Simulation summary

compound  symmetry  case  method  remark  change in rigid work of separation per Os atom relative to the pure crystal [eV]  critical stress σ<sub>c</sub> for rigid cleavage, estimated at the r²SCAN peak-stress opening [GPa]  relative change in peak traction compared with the pure crystal, estimated at the r2SCAN peak opening [%]
Cu  Fm-3m  cleavage through a sheet of Os on Cu sites in the (111) plane, 4.52 Os per nm² or 1 per 4 primitive cells of the plane, neutral cell, cut between atomic planes 2.06 Å apart  PBEsol on rescaled r2SCAN geometries  not checked against measurements; may be of another magnetic state  0.54  27.4  15.7